{"compound": "trigonal BiGaInN", "space_group": "P3m1", "method": "r2SCAN", "lowest optical phonon frequency at Γ (imaginary shown as negative) [cm-1]": 30.80}
{"compound": "RbLiTeCl6", "space_group": "P312", "method": "r²SCAN+D3(BJ)", "lowest optical phonon frequency at Γ (imaginary shown as negative) [cm-1]": 43.79, "direction-averaged optical dielectric constant": 3.012, "static refractive index n(0) averaged over directions": 1.736, "birefringence n∥ − n⊥ relative to the optic axis": -0.128}
{"compound": "rhombohedral AlMg2NbO6", "space_group": "R3", "method": "MACE-MPA-0 (machine-learned potential)", "remark": "without LO-TO splitting", "highest Γ-point phonon frequency [cm-1]": 766}
{"compound": "tetragonal Pd2Ta3", "space_group": "I4/mmm", "method": "PBEsol", "average DOS within approximately ±0.2 eV of the Fermi level [states/eV per atom]": 0.683, "VRH shear modulus G [GPa]": 67.03, "Young's modulus (Voigt–Reuss–Hill average) [GPa]": 182.5, "elastic stiffness coefficient c11 [GPa]": 264.4, "elastic stiffness coefficient c12 [GPa]": 229.7, "elastic stiffness coefficient c13 [GPa]": 174.2}